Simulation summary

When CsYCdS3 (cesium yttrium cadmium sulfide) (space group Cmcm, orthorhombic) is calculated with r2SCAN+rVV10, the barycentre of the filled part of the S 3p band referenced to the valence band edge Ev is -1.51 eV.
We ran r²SCAN on MnPd9Al2 (space group P4/mmm) and found that its Al quadrupolar coupling constant CQ (absolute value) is 0.418 MHz and its highest-frequency Al NQR line is 0.125 MHz.
We ran r2SCAN+rVV10 on Cs5AlH8 (cesium aluminum hydride) (space group I-4, tetragonal) and found that its me* (DOS) is 2.6 m_0, its Nc at 300 K is 1e+20 cm^-3, its ΔE to next CB is 0.38 eV, its hole effective mass is 8.5 m_0, its hole density-of-states effective mass is 13 m_0 and its 300 K effective density of valence-band states NV is 1.2e+21 cm^-3.
When MoP2O8 (space group P21212) is calculated with HSE, the calculated Eg^dir is 5.27 eV and the calculated band-gap energy (incl. SOC) is 5.18 eV.
When FrLiSO3·2H2O (space group Cm, monoclinic) is calculated with r2SCAN shifted to the HSE06 gap, the threshold energy for direct absorption of 1 per micrometer is 6.06 eV, the calculated absorption onset relative to the band gap is 0.52 eV, the threshold energy for direct absorption of 10 per micrometer is 6.22 eV, the optical absorption coefficient for vertical transitions at a wavelength of 589 nm is 0.00 per μm and the η_max of an ideal 0.5 μm thick solar cell (direct transitions only) is 0.0 %.
When Ba4Bi3F17 (barium bismuth fluoride) (space group P1, triclinic) is calculated with r²SCAN, the modulus of rigidity (G) is 30.4 GPa, the Young's modulus is 79.8 GPa, the lateral contraction ratio ν is 0.31, the volumetric mass density is 6.58 g cm⁻³, the bulk modulus (K) is 70.4 GPa and the universal anisotropy factor AU is 0.44.
We ran r²SCAN on the La-Sc-Pt-Zn compound LaScPt2Zn (space group I-4m2, tetragonal) and found that its number of electrons in occupied 5d states per Pt atom is 9.0, its Pt 5d-band center vs. EF (occupied states) is -3.64 eV, its number of electrons in occupied 3d states per Zn atom is 10 and its Zn 3d-band center vs. EF (occupied states) is -7.36 eV.
When AgNi2VS4 (silver nickel vanadium sulfide) (space group P-42m, tetragonal) is calculated with HSE, the largest unsigned sphere-projected magnetic moment among nickel sites is 0.93 μB and the largest unsigned sphere-projected magnetic moment among vanadium sites is 0.28 μB.
We ran r²SCAN on Zr6FeSe2 (space group Pnnm) and found that its zirconium 4d density of states at the Fermi energy per eV per zirconium atom is 0.79, its iron 3d density of states at the Fermi energy per eV per iron atom is 0.63 and its selenium 4p density of states at the Fermi energy per eV per selenium atom is 0.062.
We ran r2SCAN+rVV10 on CsNpSnSe3 (cesium neptunium tin selenide) (space group P21/m, monoclinic) and found that its principal component of the electric field gradient at the cesium site is -6.78 ×10²¹ V/m², its EFG asymmetry (Cs) is 0.34, its Cs quadrupolar coupling constant CQ (absolute value) is 0.562 MHz, its highest-frequency Cs NQR line is 0.119 MHz, its principal component of the electric field gradient at the tin site is -11.4 ×10²¹ V/m² and its EFG asymmetry (Sn) is 0.18.
We ran r²SCAN on MgNa4O6Te (space group C2, monoclinic) and found that its energy above hull (E_hull) is 0.0 meV per atom, its E_coh is 4.05 eV per atom, its volumetric mass density is 4.12 g cm⁻³ and its ΔHf (incl. SOC) is -1.928 eV per atom.
We ran r²SCAN on the Ba-Ir-Ga compound Ba2Ir2Ga (space group C2/c, monoclinic) and found that its mean atoms-in-molecules (AIM) charge on Ba is 1.16 e, its mean atoms-in-molecules (AIM) charge on Ir is -1.24 e and its mean atoms-in-molecules (AIM) charge on Ga is 0.17 e.
When CaSnF6 (space group P312) is calculated with r²SCAN, the valence-band separation Ev1 − Ev2 is 0.00 eV.
When EuCu5Al7 (space group Imm2) is calculated with r²SCAN, the number of electrons in occupied 3p states per Al atom is 2.3 and the Al 3p-band center vs. EF (occupied states) is -3.93 eV.
When CuAlHfS4 (copper aluminum hafnium sulfide) (space group Imma, orthorhombic) is calculated with r²SCAN, the E_coh with spin-orbit coupling is 4.89 eV per atom.
We ran r²SCAN on the Hf-Cu-Au compound HfCu5Au6 (space group Immm, orthorhombic) and found that its total DOS at the Fermi energy calculated with SOC is 0.30 per eV per atom.
When Al2CuO14P4 (space group P21/c, monoclinic) is calculated with r2SCAN shifted to the HSE06 gap, the threshold energy for direct absorption of 1 per micrometer is 4.27 eV, the calculated absorption onset relative to the band gap is 0.04 eV, the threshold energy for direct absorption of 10 per micrometer is 5.32 eV, the optical absorption coefficient for vertical transitions at a wavelength of 589 nm is 0.00 per μm and the η_max of an ideal 0.5 μm thick solar cell (direct transitions only) is 0.0 %.
When La2Au3In (space group Fmmm) is calculated with r²SCAN, the real relative permittivity (n² − k²) at 633 nm is -6.0 and the ε″(633 nm) is 13.
We ran r²SCAN on the Sc-Ni-Zn-Ga compound Sc4NiZnGa2 (space group R-3m, rhombohedral) and found that its E_f is -0.6 eV per atom.
When Y3AuGa3 (space group C2/m) is calculated with r²SCAN, the perceptual lightness L* is 74, the CIELAB a* is 0.00, the b* (CIELAB color) is 7 and the C*ab is 7.
We ran r²SCAN on Nb5VRu2 (space group I4/mmm) and found that its unscreened Drude plasma frequency ħω_p is 5.50 eV, its minimum Drude plasma frequency over polarization directions is 5.22 eV, its lowest plasmon energy is 10.79 eV, its Q_LSP (−ε′/ε″) at 633 nm is 0.18, its solar energy absorption of an opaque layer is 33 % and its luminous transmittance T_lum for a 10 nm thin film is 11 %.
We ran r²SCAN on the Ta-Co-Rh compound TaCo2Rh (space group P4/mmm, tetragonal) and found that its total DOS at the Fermi energy calculated with SOC is 0.68 per eV per atom and its E_coh with spin-orbit coupling is 5.77 eV per atom.
When the Ti-Ir-Cu compound Ti6IrCu (space group I4/mmm, tetragonal) is calculated with r²SCAN, the number of electrons in occupied 3d states per Ti atom is 3.0, the Ti 3d-band center vs. EF (occupied states) is -1.41 eV, the number of electrons in occupied 5d states per Ir atom is 8.0, the Ir 5d-band center vs. EF (occupied states) is -3.73 eV, the number of electrons in occupied 3d states per Cu atom is 9.7 and the Cu 3d-band center vs. EF (occupied states) is -3.62 eV.
We ran r²SCAN on PbIr4S8 (lead iridium sulfide) (space group C2, monoclinic) and found that its E_f is -0.6 eV per atom.